First-principles data

With RPBE, we obtain for F at the Σ13 symmetric tilt grain boundary of bcc Mo with boundary plane (510) and tilt axis [001] (1 solute atom per 0.76 nm²) (remark: the same calculation in r2SCAN missed its lab check) a ΔE_seg for the most stable segregation site, bulk Mo substitutional reference (negative = attractive) of -2.70 eV.